{"formula": "NaLiIn2Se4", "sg": "I-4", "xc": "PET-OMAD-S+D3(BJ) (machine-learned potential)", "G_VRH [GPa]": 6.40, "isotropic Young's modulus in the Voigt–Reuss–Hill (VRH) scheme [GPa]": 18.09, "c11 [GPa]": 43.43, "c12 [GPa]": 28.87, "c13 [GPa]": 32.24, "c33 [GPa]": 36.17}
{"formula": "KInS2", "sg": "R-3m", "xc": "DD-r2SCANH", "theoretical minimum vertical band gap [eV]": 3.707}
{"formula": "Ga2PtRhTi2", "sg": "P-6m2, no. 187", "case": "(0001) biaxial strain, ε = +1.6%", "xc": "HSE06", "lowest optical-branch frequency at the BZ center (negative for an imaginary mode) [cm^-1]": 63.88}
{"formula": "Mg2Fe", "sg": "Cmcm, no. 63", "xc": "LDA", "net magnetic moment μ [μB per atom]": 0.75}
{"formula": "Al2GaBSb4", "sg": "P3m1, no. 156", "xc": "PET-MAD-S 1.6 (machine-learned potential)", "c44 [GPa]": 28.90, "VRH Poisson's ratio": 0.251, "Vickers hardness predicted by an empirical model [GPa]": 5.135, "longitudinal wave speed cL in a polycrystal [km s⁻¹]": 4.580, "polycrystalline transverse sound velocity [km s⁻¹]": 2.639, "Debye temperature from elastic constants [K]": 292.9}
{"formula": "PbBeSb2", "sg": "I-42d, no. 122", "case": "(100) biaxial strain, ε = +2%", "xc": "PBEsol", "density of states within about 0.2 eV of the Fermi energy [states/eV per atom]": 0.153, "elastic strain energy [meV per atom]": 4.443, "average of the two in-plane principal stresses (tension taken as positive) [GPa]": 1.244}
{"formula": "ZnS", "sg": "P63mc, no. 186", "case": "(0001) biaxial strain, ε = +1%", "xc": "HSE06", "theoretical bandgap [eV]": 3.27, "experimental value": "unstrained ZnS (cubic, F-43m): band gap 3.68 eV (298 K)"}
{"formula": "VS2", "sg": "Pa-3, no. 205", "xc": "r2SCAN+rVV10", "net magnetic moment μ [μB per atom]": 1.00}
{"formula": "BaGaAlSe4", "sg": "P4/nbm", "case": "+1.5% biaxial strain in the (001) plane", "xc": "r2SCAN", "remark": "without LO-TO splitting", "highest Γ-point phonon frequency [cm^-1]": 397}
{"formula": "Na4H2O2BrCl", "sg": "Pm, no. 6", "case": "ε = -3% along [010], all other strain components zero", "xc": "r2SCAN", "elastic strain energy [meV per atom]": 3.431, "uniaxial stress σ (positive in tension) [GPa]": -2.387}
{"formula": "SnNi2Co2Y", "sg": "Cmmm, no. 65", "xc": "PBEsol", "net magnetic moment μ [μB per atom]": 0.30}
{"formula": "NiPt4Co", "sg": "P4/mmm, no. 123", "case": "[100] axis strained uniaxially by +2.25%", "xc": "PBEsol+DMFT", "largest persistent d-electron local moment in the paramagnet [μB]": 1.335, "largest unscreened (instantaneous) d-shell local moment [μB]": 1.806, "QP mass enhancement": 2.115}
{"formula": "ZnCa3", "sg": "Pm-3m, no. 221", "xc": "PBEsol+D3(BJ)", "density of states within about 0.2 eV of the Fermi energy [states/eV per atom]": 1.307}
{"formula": "AlCoPtZr", "sg": "F-43m, no. 216", "xc": "HISS", "remark": "not the ground state", "theoretical bandgap [eV]": 0.00}
{"formula": "L12 Pd3Ti", "case": "(111) biaxial strain, ε = -0.75%", "xc": "r2SCAN+rVV10", "⟨vF⟩ [10⁵ m/s]": 2.348, "elastic strain energy [meV per atom]": 2.312, "average of the two in-plane principal stresses (tension taken as positive) [GPa]": -3.260}
{"formula": "FeLu2KO6", "sg": "R-3, no. 148", "xc": "HISS", "average volume per atom [A^3/atom]": 13.5}
{"formula": "CdCu2I4", "sg": "I-42m, no. 121", "xc": "LDA", "B0 [GPa]": 26}
{"formula": "GeSn4C", "sg": "Cm, no. 8", "case": "1.5 GPa", "xc": "v2-sregTM", "density of states within about 0.2 eV of the Fermi energy [states/eV per atom]": 0.131}
{"formula": "Al2CuSc3", "sg": "P4/mmm, no. 123", "xc": "r2SCAN+rVV10", "formation enthalpy [eV per atom]": -0.43}
{"formula": "Ti3Co6NiPt2", "sg": "C2/m", "xc": "r2SCAN", "remark": "doubtful", "net magnetic moment μ [μB per atom]": 0.46}
{"formula": "WHfSe2Te2", "sg": "P-6m2, no. 187", "case": "with the lattice vectors of VWSe2Te2", "xc": "r2SCAN+rVV10", "lowest optical-branch frequency at the BZ center (negative for an imaginary mode) [cm^-1]": 24.78}
{"formula": "Cd2HgSSe2", "sg": "P1", "xc": "r2SCAN", "average nearest-neighbor distance around Hg (CN = 4) [Å]": 2.649}
{"formula": "ZrSe5", "sg": "Cmcm, no. 63", "case": "[001] axis strained uniaxially by -2.4%", "xc": "optPBE-vdW", "remark": "without LO-TO splitting", "highest Γ-point phonon frequency [cm^-1]": 289}
{"formula": "Ga2In2AsP3", "sg": "C2, no. 5", "xc": "PBEsol", "remark": "doubtful", "εs": 14.5}